HSE predicts that a substitutional yttrium impurity in α-Sn (Fd-3m) (sublattice concentration 1/32) (remark: doubtful) has a density of states within about 0.4 eV of the Fermi energy of 0.192 states/eV per atom.